DFT results

formula  space group  method  result
CoMn2O6  P-31m  r²SCAN+U+rVV10  Co 3d PDOS per atom integrated over occupied states 6.9; occupied Co 3d band center relative to the valence band maximum -3.66 eV; Mn 3d PDOS per atom integrated over occupied states 4.8; occupied Mn 3d band center relative to the valence band maximum -3.83 eV; O 2p PDOS per atom integrated over occupied states 4.8; occupied O 2p band center relative to the valence band maximum -2.92 eV
BiSnTi4  C2/m  r2SCAN  Ti 3d PDOS per atom integrated over occupied states 3.0; band center ε_3d − E_F of occupied Ti states -1.22 eV; Sn 5s PDOS per atom integrated over occupied states 1.4; band center ε_5s − E_F of occupied Sn states -7.97 eV; Sn 5p PDOS per atom integrated over occupied states 3.1; band center ε_5p − E_F of occupied Sn states -2.93 eV
KCu(HSeO3)2Cl  P2/c  r²SCAN+U  Se 4p PDOS per atom integrated over occupied states 2.1; occupied Se 4p band center relative to the valence band maximum -5.08 eV; Cl 3p PDOS per atom integrated over occupied states 5.7; occupied Cl 3p band center relative to the valence band maximum -0.79 eV; O 2p PDOS per atom integrated over occupied states 4.9; occupied O 2p band center relative to the valence band maximum -3.31 eV
C4H10O6Zn  C2/c  r²SCAN+rVV10  Zn 3d PDOS per atom integrated over occupied states 10; occupied Zn 3d band center relative to the valence band maximum -3.75 eV; H 1s PDOS per atom integrated over occupied states 0.5; occupied H 1s band center relative to the valence band maximum -4.86 eV; C 2p PDOS per atom integrated over occupied states 2.5; occupied C 2p band center relative to the valence band maximum -4.32 eV
Hf3Pd4Sb4  Pm  r2SCAN  Hf 5d PDOS per atom integrated over occupied states 3.1; band center ε_5d − E_F of occupied Hf states -2.83 eV; Pd 4d PDOS per atom integrated over occupied states 9.3; band center ε_4d − E_F of occupied Pd states -3.75 eV; Sb 5s PDOS per atom integrated over occupied states 1.5; band center ε_5s − E_F of occupied Sb states -10.37 eV
C12H12NaO12Tb  C2221  r²SCAN+rVV10  O 2p PDOS per atom integrated over occupied states 4.8; occupied O 2p band center relative to the valence band maximum -3.44 eV
AgNiO4  P-1  r²SCAN+U  Ag 4d PDOS per atom integrated over occupied states 9.6; band center ε_4d − E_F of occupied Ag states -3.35 eV; Ni 3d PDOS per atom integrated over occupied states 8.2; band center ε_3d − E_F of occupied Ni states -3.94 eV; O 2p PDOS per atom integrated over occupied states 4.5; band center ε_2p − E_F of occupied O states -5.03 eV
Ga3Pt4TaY2  P-4m2  r2SCAN  Y 4d PDOS per atom integrated over occupied states 1.9; band center ε_4d − E_F of occupied Y states -2.61 eV; Ta 5d PDOS per atom integrated over occupied states 3.9; band center ε_5d − E_F of occupied Ta states -2.81 eV; Pt 5d PDOS per atom integrated over occupied states 8.9; band center ε_5d − E_F of occupied Pt states -4.06 eV
Ni2ScSnO6  R3  r²SCAN+U  Ni 3d PDOS per atom integrated over occupied states 8.1; band center ε_3d − E_F of occupied Ni states -3.30 eV; Sc 3d PDOS per atom integrated over occupied states 1.1; band center ε_3d − E_F of occupied Sc states -3.57 eV; Sn 5s PDOS per atom integrated over occupied states 0.6; band center ε_5s − E_F of occupied Sn states -6.96 eV
CoLi2O8W2  P-1  r²SCAN+U  Co 3d PDOS per atom integrated over occupied states 7.1; occupied Co 3d band center relative to the valence band maximum -2.33 eV; W 5d PDOS per atom integrated over occupied states 3.0; occupied W 5d band center relative to the valence band maximum -4.69 eV; O 2p PDOS per atom integrated over occupied states 4.9; occupied O 2p band center relative to the valence band maximum -3.10 eV
Fr2VOF4·H2O  C2/c  r²SCAN+U  F 2p PDOS per atom integrated over occupied states 5.7; occupied F 2p band center relative to the valence band maximum -4.19 eV
AlNiY  Pnma  r2SCAN  Y 4d PDOS per atom integrated over occupied states 2.2; band center ε_4d − E_F of occupied Y states -2.36 eV; Ni 3d PDOS per atom integrated over occupied states 8.9; band center ε_3d − E_F of occupied Ni states -2.09 eV; Al 3p PDOS per atom integrated over occupied states 2.4; band center ε_3p − E_F of occupied Al states -2.73 eV
Ge3LaTi  P63/mmc  r2SCAN  Ge 4s PDOS per atom integrated over occupied states 1.4; band center ε_4s − E_F of occupied Ge states -8.75 eV; Ge 4p PDOS per atom integrated over occupied states 2.8; band center ε_4p − E_F of occupied Ge states -2.95 eV
K2RuO4  Pnma  r2SCAN  K 3p PDOS per atom integrated over occupied states 6.0; occupied K 3p band center relative to the valence band maximum -13.18 eV; Ru 4d PDOS per atom integrated over occupied states 5.4; occupied Ru 4d band center relative to the valence band maximum -5.78 eV; O 2p PDOS per atom integrated over occupied states 4.8; occupied O 2p band center relative to the valence band maximum -3.73 eV
C9H9ClO  Fdd2  r²SCAN+rVV10  C 2p PDOS per atom integrated over occupied states 2.8; occupied C 2p band center relative to the valence band maximum -4.52 eV; H 1s PDOS per atom integrated over occupied states 0.7; occupied H 1s band center relative to the valence band maximum -5.11 eV; O 2p PDOS per atom integrated over occupied states 4.6; occupied O 2p band center relative to the valence band maximum -3.01 eV
Ba2Bi2O13Si4  C2/c  r2SCAN  Si 3p PDOS per atom integrated over occupied states 0.9; occupied Si 3p band center relative to the valence band maximum -4.52 eV; O 2p PDOS per atom integrated over occupied states 5.2; occupied O 2p band center relative to the valence band maximum -2.78 eV